According to optB88-vdW, tetragonal In4SnPb3 [I-42m] (remark: doubtful: it includes the strain energy of another functional's geometry) has an energy of mixing from InSn and InPb in the I-4m2 structure of -5.962 meV/atom.